First-principles data

According to DFT (LDA), CsKPH (P3m1, trigonal) (remark: doubtful: it relaxed to a cell whose proportions differ from the given one's by over 8%) has a ΔE_f of -0.5 eV/atom.
At the revTPSS level, CuAl₄Si (R-3m, rhombohedral) (remark: doubtful: it includes the strain energy of another functional's geometry) shows a ΔE_f of 0.0 eV/atom.
At the DFT (LDA) level, Pb₅SSe₂Te₂ (R-3m, rhombohedral) (remark: doubtful: it includes the strain energy of another functional's geometry) shows a ΔE_f of -0.5 eV/atom.
At the AM05 level, Cu3VS3Se (R3m) shows a ΔE_f of -0.6 eV/atom.
According to PET-MAD-S 1.6 (machine-learned potential), SrCa₃S₄ (Cmmm, orthorhombic) has a ΔE_f of -2.5 eV/atom.
At the MS1 level, Na2BiInTe4 (P2/m) shows a ΔE_f of -0.6 eV/atom.
According to SG4, Nb₆VPt (Pm-3, cubic) has a ΔE_f of -0.2 eV/atom.
According to optB88-vdW, Mg₂Cd₂Zn₂Se₅S (C2, monoclinic) (remark: doubtful: it includes the strain energy of another functional's geometry) has a ΔE_f of -0.9 eV/atom.